{"formula": "(001)-oriented LaNiO3/P4mm-BaTiO3/LaNiO3 heterostructure with NiO2-terminated electrodes under short-circuit boundary conditions", "case": "17 cation planes thick, ending in BaO, cubic perovskite LaNiO3 strained to fit the film, abrupt single-domain model, at the interface that the polarization points toward", "xc": "r2SCAN+rVV10", "remark": "not checked against measurements", "areal density of contacts between barium in the film and nickel in the electrode [per nm²]": 25.4, "smallest interatomic separation between film-side Ba and electrode-side Ni [Å]": 3.35, "interatomic distance averaged over Ba(film)···Ni(electrode) contacts [Å]": 3.35, "areal density of contacts between barium in the film and lanthanum in the electrode [per nm²]": 6.4, "smallest interatomic separation between film-side Ba and electrode-side La [Å]": 3.67, "interatomic distance averaged over Ba(film)···La(electrode) contacts [Å]": 3.67}
{"formula": "tantalum arsenide", "sg": "#109", "case": "freestanding (112) thin film (t = 1.8 nm), 16 atomic layers, unlike faces with the top one Ta-terminated, 300 K, current along [11-1]", "xc": "PBEsol + non-self-consistent spin-orbit coupling on rescaled r2SCAN geometries", "remark": "not checked against measurements; functionals differ widely on its moments; run without spin, though it may be magnetic", "width-normalized ballistic conductance at ΔEF = -0.2 eV [G₀/nm]": 2.68, "width-normalized ballistic conductance at ΔEF = -0.1 eV [G₀/nm]": 3.69, "width-normalized ballistic conductance at ΔEF = +0.1 eV [G₀/nm]": 3.07, "width-normalized ballistic conductance at ΔEF = +0.2 eV [G₀/nm]": 2.72}
{"formula": "the reaction Ir(CH2CHCH2)(CO)3* + H* → Ir(CO)3* + CH3CHCH2* on Ir(211)", "xc": "harmonic transition-state theory on rev-vdW-DF2", "remark": "this method missed its lab check on barriers; a lower minimum lies just before the saddle; only an estimate, as no saddle converged", "log10 of the forward rate constant in s⁻¹ at 200 °C, per site at unit coverages": 7.9, "log10 of the forward rate constant in s⁻¹ at 300 °C, per site at unit coverages": 9.1, "log10 of the forward rate constant in s⁻¹ at 400 °C, per site at unit coverages": 9.9}
{"formula": "freestanding Hf0.5Zr0.5O2 membrane with (001) faces and 6 cation layers, derived from the polar oIII polymorph (Pca2_1)", "case": "polar axis c, Hf and Zr in alternate planes, with 1 H2O taken up on each face per 26 Å² cell, faces named by its polarization as cut", "xc": "HSE06 on r2SCAN+rVV10 geometries", "remark": "the same calculation in r2SCAN+rVV10 missed its lab check; the film left that phase as it relaxed, and what it became depends on the search; rough, as the bare film leaves this phase", "ΔE_ads per H2O vs. the bare slab (exothermic if negative) [eV]": -1.580}
{"formula": "non-crystalline Si3N4 with 4.3 surface NH2 and 4.3 surface NH per square nanometer", "case": "reaction Mo(CO)6 → Mo(CO)5* + CO at a full inhibitor layer of benzotriazole (bound by benzotriazole + NH2* → C6H4N3* + NH3; 3.4 per nm²), 1.16 nm² cell, gas at 10 Pa", "xc": "transition-state theory on optB88-vdW//r2SCAN+rVV10", "remark": "not checked against measurements; a higher saddle may lie on the way; from a constrained structure, not a true saddle; its edge-sharing tetrahedra may be unusually reactive; one patch of a glass that a learned potential made; the constraint may raise the top; the slab has a lower form; with estimated vibrations", "log10 of the net rate per site in s⁻¹ at 150 °C, ignoring competing reactions": -32.2, "log10 of the net rate per site in s⁻¹ at 250 °C, ignoring competing reactions": -26.1, "log10 of the net rate per site in s⁻¹ at 350 °C, ignoring competing reactions": -22.0}
{"formula": "amorphous Al2O3 with 7.2 OH per nm²", "case": "F atom (bonded to Hf, and to Al of the surface) of intact adsorbed HfF4, coverage 0.90 per nm²", "xc": "r2SCAN+rVV10", "remark": "one small patch, and a learned potential made the glass; the surface is metastable, as it has a lower form; a bond of the surface opens", "bonded F–Hf distance [Å]": 2.20, "bond length between adsorbate F and surface Al [Å]": 1.81, "height relative to the topmost heavy atom of the surface before adsorption [Å]": -0.2}
{"formula": "polar orthorhombic (Pca21) Hf0.5Zr0.5O2 with Sc on 12.5% of the cation sites and compensating vacancies on 3.12% of the O sites", "case": "(001) film at +2% biaxial strain, one quasi-random Hf14Zr14Sc4O62 cell, single domain, axis 1 the long one and 3 along the polarization as counted from fluorite", "xc": "r2SCAN+rVV10", "piezoelectric tensor component e33 at fixed internal coordinates [C/m²]": 0.47, "internal-strain term of e33 [C/m²]": -1.94, "C33 at fixed internal atomic coordinates [GPa]": 417}
{"formula": "one adsorbed Ir atom on a (0001)-oriented Ti substrate compressed by 1.5% along both in-plane directions", "xc": "PBEsol", "remark": "the program warned about an electronic state", "adatom–Ti bond length (shortest) at the lowest-barrier diffusion transition state [Å]": 2.30, "zTS − z_top(clean) for the lowest-barrier hop [Å]": 1.65, "Hirshfeld spin moment (absolute value) of the diffusing adatom at the top of the lowest hopping barrier [Bohr magnetons]": 0.00}
{"formula": "OSG network (SiCOH) of composition Si22C22O33H66 with as many CH3 groups as silicon atoms", "case": "one HF molecule, at one cell's bottleneck, centred 1.2 Å from the nearest atom of the undisturbed glass, closest contact H to O 1.58 Å", "xc": "r2SCAN+rVV10", "remark": "the glass is a bond-switching model; one of the path's saddles is unconfirmed, so the barrier may be too low; a lower path may be missing", "length of the diffusive jump over the energy barrier [Å]": 4.0, "greatest start-to-end displacement of an atom of the glass matrix in the activated hop [Å]": 1.1, "single-hop migration barrier from the shallower site (coarser settings) [eV]": 0.29, "energy barrier for that single jump from its lower-energy side at coarser settings [eV]": 0.30}
{"formula": "hydroxylated monoclinic ZrO2(-111), with 4.5 bridging OH per nm²", "case": "reaction C3H9OSi* + H2O → C3H10OSi + OH* at a full inhibitor layer of (dimethylamino)trimethylsilane (bound by SiMe3(NMe2) + H* → SiC3H9* + C2H7N; 3.0 per nm²), 1.33 nm² cell", "xc": "r2SCAN+rVV10", "Bader charge of the reacting Zr atom at the transition state [e]": 2.68, "Bader charge of the reacting H atom at the transition state [e]": 0.62}
{"formula": "reaction Al(C2H5)2(Cp)* → Al(C2H5)2* + (Cp)* on Al/Co-terminated CoAl(110)", "xc": "harmonic transition-state theory on optB88-vdW//rev-vdW-DF2", "remark": "the same calculation in rev-vdW-DF2 missed its lab check on barriers; the program warned about an electronic state; no saddle was found on the path", "log10(kf/s⁻¹) at 200 °C": 10.6, "log10(kf/s⁻¹) at 300 °C": 11.4, "log10(kf/s⁻¹) at 400 °C": 12.0, "log10 of the reverse reaction rate per site in s⁻¹ at unit coverages and 300 °C": 12.3, "log10 of the reaction probability per incident gas molecule at 300 °C": 0.0}
{"formula": "elementary reaction Ta(NH)Cl2* + H* → Ta(NH)Cl* + HCl* on ε-TaN(10-11) with N termination", "xc": "optB88-vdW//rev-vdW-DF2", "remark": "the same calculation in rev-vdW-DF2 missed its lab check; a lower path, on which other bonds change too, may exist; the barrier may be far too high, as the path may not begin at the reactant's lowest pose; the saddle is mainly another motion than the bond's breaking; a reactant or product has no intact minimum", "activation barrier with respect to the separately adsorbed reactants [eV]": 3.71}